Simulation summary

[optB88-vdW//rev-vdW-DF2] reaction SiH4* → SiH3* + H* on Si-terminated IrSi(011) (axes b < a < c) precovered with 2.5 CH2CHCH2 per nm², slab area 1.57 × 10⁻¹⁴ cm² per cell (remark: not checked against measurements): ΔrE for separately adsorbed species = -1.71 eV
[r2SCAN+rVV10] freestanding (101)-oriented tetragonal HfO2 (P42/nmc) thin film with a thickness of 5 cation layers, hkl in the 3.6 × 3.6 × 5.2 Å cell setting, 2 H2O/45 Å² adsorbed on each face (remark: this method missed its lab check; the bare film is only metastable; it may have no barrier to the lower form; only metastable): binding energy per adsorbed H2O relative to the pristine film (negative for favorable binding) = -1.604 eV